Computed values

DFT-HSE06 run on rhombohedral AlLaO3 (R-3c), Mg-for-Al substitution (MgAl), net spin 3 μB at charge +2 and 2 μB at charge +1 finished: (2+/1+) level relative to the valence band maximum = 0.14 eV, (2+/1+) level's depth below the conduction band minimum = 5.33 eV